Simulation summary

tetragonal Ca3In2O6 (I4/mmm, No. 139) by PBEsol → lowest q = 0 optical phonon frequency ν_opt (minus sign if imaginary) -158.5 cm-1, orientationally averaged electronic relative permittivity ε_r,∞ 4.343, mean long-wavelength refractive index 2.084
Li6OTe2 (Fm-3m) by PBEsol → lowest q = 0 optical phonon frequency ν_opt (minus sign if imaginary) 89.79 cm-1, orientationally averaged electronic relative permittivity ε_r,∞ 6.174, mean long-wavelength refractive index 2.485, extraordinary minus ordinary refractive index 0.000
tetragonal VSb2 (I4/mcm, No. 140), -3% biaxial strain in the (110) plane, other dimensions held by HSE06 → lowest q = 0 optical phonon frequency ν_opt (minus sign if imaginary) 133.3 cm-1
La4Ag3Zn (P4/mmm), at 4 GPa by r²SCAN → lowest q = 0 optical phonon frequency ν_opt (minus sign if imaginary) 40.86 cm-1
MoTaNb2C2 (P3m1) by PET-OMAD-S (machine-learned potential) → lowest q = 0 optical phonon frequency ν_opt (minus sign if imaginary) 47.21 cm-1
Ti2VC3 (Immm) by HISS → lowest q = 0 optical phonon frequency ν_opt (minus sign if imaginary) 233.4 cm-1
Cu2Co (P-3m1) by r²SCAN (remark: doubtful) → lowest q = 0 optical phonon frequency ν_opt (minus sign if imaginary) 67.99 cm-1
rhombohedral CdAl4P4Te (R3m, No. 160), +2% uniaxial strain along [11-20] by PBEsol → lowest q = 0 optical phonon frequency ν_opt (minus sign if imaginary) 27.79 cm-1
hexagonal LiBa2CuAs2 (P-6m2, No. 187) by PBEsol → lowest q = 0 optical phonon frequency ν_opt (minus sign if imaginary) 66.88 cm-1
trigonal Cu2GeS3 (P31m, No. 157) by PET-MAD-S 1.6 (machine-learned potential) → lowest q = 0 optical phonon frequency ν_opt (minus sign if imaginary) 59.49 cm-1
rhombohedral YZrP2 (R-3m, No. 166) by optB88-vdW → lowest q = 0 optical phonon frequency ν_opt (minus sign if imaginary) 139.3 cm-1
triclinic Au2P2TeSe3 (P1, No. 1) by HSE06+D3(BJ) → lowest q = 0 optical phonon frequency ν_opt (minus sign if imaginary) 51.22 cm-1
cubic Ba2HfZrO6 (Fm-3m, No. 225), -3% biaxial strain in the (001) plane by MACE-MPA-0+D3(BJ) (machine-learned potential) → lowest q = 0 optical phonon frequency ν_opt (minus sign if imaginary) -117.9 cm-1
tetragonal SnC (P42/mnm, No. 136), +1% uniaxial strain along [001] by PBEsol → lowest q = 0 optical phonon frequency ν_opt (minus sign if imaginary) 45.63 cm-1
rhombohedral LiThNS (R-3m, No. 166), on the lattice of LiThNSe by r²SCAN → lowest q = 0 optical phonon frequency ν_opt (minus sign if imaginary) 88.11 cm-1, orientationally averaged electronic relative permittivity ε_r,∞ 5.591, mean long-wavelength refractive index 2.365, extraordinary minus ordinary refractive index -0.093
tetragonal Mg2SnSiN4 (I-42m, No. 121), at 5 GPa by PBEsol → lowest q = 0 optical phonon frequency ν_opt (minus sign if imaginary) 199.9 cm-1, Tr(κ_L)/3 at room temperature 50.29 W/(m K), κ_ph(300 K) perpendicular to the c axis 54.05 W/(m K), κ_L,c(300 K) 42.77 W/(m K), κ_l,avg (300 K, no isotope scattering) 56.03 W/(m K)